Calculated properties

We ran rev-vdW-DF2 on a cluster of 5 Fe atoms on a MoTe2 monolayer (lowest form found, unreacted with the surface) (remark: the same calculation in r2SCAN+rVV10 missed its lab check) and found that its formation energy per metal atom (reference: bulk metal) is 2.09 eV and its Eb = (E_slab + n E_atom − E_cluster/slab)/n is 2.94 eV.
We ran HSE on silicon-doped Hf0.75Zr0.25O2 in the polar Pca2_1 phase, Si on 3.12% of cation sites (stress-free, one quasi-random Hf23Zr8SiO64 cell, single domain, axis 1 the long one and 3 along the polarization as counted from fluorite) (remark: not checked against measurements) and found that its elastic modulus C11 is 310 GPa, its elastic modulus C22 is 392 GPa, its elastic modulus C33 is 395 GPa, its elastic modulus C23 is 128 GPa, its elastic modulus C13 is 83 GPa and its elastic modulus C12 is 116 GPa.